Calculated properties

interstitial O at the Σ3 (112)[1-10] symmetric tilt grain boundary in L12 Al3Sc (solute concentration at the boundary of 1 atom/1.64 nm²) was studied in DFT-PBEsol (remark: not checked against measurements), where its energy of the solute at its most stable segregation site minus that at an interstitial site in bulk Al3Sc equals -1.11 eV.